Simulation summary

formula  symmetry  functional  m$_{e}$* [m₀]  experimental value
Rb$_{2}$InMoF$_{6}$  Fm-3m  r2SCAN+U  0.87  -
Rb$_{2}$TlYCl$_{6}$  P2$_{1}$/c  r2SCAN+rVV10  1.10  -
Li$_{2}$BaGeSeS$_{3}$  Cm  r²SCAN  0.46  -
C$_{12}$H$_{12}$CoS  C2  r2SCAN+rVV10  6.40  -
TiRuTe  F-43m  r²SCAN  0.70  -
TlCuCdS$_{2}$  P2/c  r2SCAN+rVV10  0.41  -
Rb2HgSnTe4  I-42m  r2SCAN+rVV10  0.29  -
CsLiThO3  Cmcm  r²SCAN  1.70  -
PH$_{4}$I  P4/nmm  r2SCAN+rVV10  0.53  -
Mg$_{3}$IrO$_{6}$  R-3  HSE  2.40  -
Rb$_{3}$Pr$_{2}$YSe$_{6}$  C2/m  r2SCAN+rVV10  0.54  -
CsTlAg2Br4  I222  r2SCAN+rVV10  1.30  -
HfFeH$_{3}$  Cmcm  r²SCAN  1.10  -
rutile-type RuO$_{2}$  -  HSE  0.58  -
C$_{13}$H$_{9}$F$_{2}$NO  P-1  r2SCAN+rVV10  10.00  -
Li$_{2}$SrPbO$_{4}$  I-42m  r²SCAN  0.59  -
Ni3(P2O7)2  P1  r2SCAN+U  26.00  -
Ra$_{4}$NpN$_{5}$  I4  r²SCAN  4.90  -
Cs2CuH5  I4mm  r²SCAN  1.20  -
SiO2  P6522  r²SCAN  0.63  SiO2 (amorphous): electron mass = 0.5 m_e (film, tunnelling effective mass, thermally grown thin oxide, Fowler-Nordheim tunnelling)
BaFe$_{2}$Se$_{4}$  I4/m  r²SCAN  2.30  -
BaCa$_{2}$PtO$_{5}$  Immm  r²SCAN  0.34  -
CsPbIBr2  P4/mbm  r2SCAN+rVV10  0.21  -
Y$_{4}$N$_{2}$Te$_{2}$Se  C2/m  r²SCAN  0.59  -
Sr3Sc4O9  R3  r²SCAN  1.80  -
β-In(IO$_{3}$)$_{3}$  -  r2SCAN+rVV10  1.00  -
cesium samarium oxide (CsSmO2)  P63/mmc, no. 194  r²SCAN  0.50  -
pyrochlore Hg$_{2}$Mn$_{2}$SF$_{6}$  -  r2SCAN+U  0.44  -
C$_{13}$H$_{13}$BrO$_{4}$S  P-1  r2SCAN+rVV10  5.60  -
K3CeSb2Te6  C2/m  r2SCAN+rVV10  4.70  -
K$_{3}$TiBr$_{6}$  P2$_{1}$/c  r2SCAN+U+rVV10  22.00  -
Na$_{3}$CuO$_{2}$  Ibam  r²SCAN  0.79  -